TaMnRhPt (Pmmm, orthorhombic) (ferromagnetic alignment) was studied in LDA, where its magnetic moment equals 0.48 Bohr magnetons per atom.